DFT results

r²SCAN predicts that SrZn2Ga [Amm2] has a 4d-projected local density of states at the Fermi level per eV per strontium atom of 0.55, a 3d-projected local density of states at the Fermi level per eV per zinc atom of 0.009, a 4s-projected local density of states at the Fermi level per eV per gallium atom of 0.038 and a 4p-projected local density of states at the Fermi level per eV per gallium atom of 0.37. r2SCAN+U predicts that Y<sub>4</sub>NiCr<sub>3</sub>O<sub>12</sub> [#2] has an effective mass of electrons of 3.50 mₑ. r²SCAN predicts that CrNi<sub>14</sub>Zn [#123] has a 3d-projected local density of states at the Fermi level per eV per chromium atom of 0.92, a 3d-projected local density of states at the Fermi level per eV per nickel atom of 0.94 and a 3d-projected local density of states at the Fermi level per eV per zinc atom of 0.013. r2SCAN+rVV10 predicts that Sc<sub>2</sub>ZrTe<sub>4</sub> [#12] has a L* (CIELAB colour) of 64, a redness (a*) of 0.00, a b* of -4 and a C* of 4. r²SCAN gives BiInWO<sub>6</sub> [#163] an electron eff. mass (ab plane) of 0.57 mₑ and a m<sub>e</sub>*[001] of 0.75 mₑ. r²SCAN predicts that La<sub>2</sub>Ni<sub>2</sub>In<sub>3</sub> [#12] has a 5d-projected local density of states at the Fermi level per eV per lanthanum atom of 0.97, a 4f-projected local density of states at the Fermi level per eV per lanthanum atom of 0.098, a 3d-projected local density of states at the Fermi level per eV per nickel atom of 0.48, a 5s-projected local density of states at the Fermi level per eV per indium atom of 0.043 and a 5p-projected local density of states at the Fermi level per eV per indium atom of 0.41. r²SCAN gives CaLaMgAg [P4mm] a net magnetization of 0.1 μ_B/atom. r2SCAN+U predicts that MgCo<sub>3</sub>MnO<sub>8</sub> [#5] has an elastic tensor component C<sub>11</sub> of 349 GPa, an elastic tensor component C<sub>12</sub> of 91.9 GPa, an elastic tensor component C<sub>13</sub> of 39.9 GPa, an elastic tensor component C<sub>22</sub> of 356 GPa, an elastic tensor component C<sub>23</sub> of 42.9 GPa and an elastic tensor component C<sub>33</sub> of 135 GPa. HSE predicts that Ni<sub>3</sub>(PO<sub>4</sub>)(P<sub>2</sub>O<sub>7</sub>) [#14] has a largest sphere-integrated Ni moment magnitude of 1.73 μB and a largest sphere-integrated O moment magnitude of 0.13 μB. r2SCAN+rVV10 shifted to the HSE06 gap predicts that Cs2Se5 [P212121] has a refractive index n<sub>a</sub> at 589 nm of 2.86, a refractive index n<sub>b</sub> at 589 nm of 2.85 and a refractive index for 589 nm light polarised parallel to the c-axis of 2.73. r²SCAN predicts that Ta<sub>2</sub>VW<sub>5</sub> [#139] has an elastic tensor component C<sub>11</sub> of 441 GPa, an elastic tensor component C<sub>12</sub> of 191 GPa, an elastic tensor component C<sub>13</sub> of 191 GPa, an elastic tensor component C<sub>33</sub> of 437 GPa, an elastic tensor component C<sub>44</sub> of 89.0 GPa and an elastic tensor component C<sub>66</sub> of 89.7 GPa. r²SCAN predicts that ScAuAl4Ge2 [R-3m] has a heat of formation of -0.4 eV per atom.